Simulation summary

According to r2SCAN + T-matrix and Boltzmann transport, Zr on Si's site in 3C-SiC (F-43m) (neutral, 1e20 defects/cm³) (remark: this method missed its lab check) has a mean phonon-defect scattering rate from the force-constant change alone (2 THz) of 0.25 ns⁻¹, a mean phonon-defect scattering rate from the force-constant change alone (3 THz) of 1.4 ns⁻¹, a mean phonon-defect scattering rate from the force-constant change alone (4 THz) of 5.7 ns⁻¹, a mean phonon-defect scattering rate from the force-constant change alone (6 THz) of 74 ns⁻¹, a mean phonon-defect scattering rate from the force-constant change alone (8 THz) of 150 ns⁻¹ and a mean phonon-defect scattering rate from the force-constant change alone (12 THz) of 32 ns⁻¹.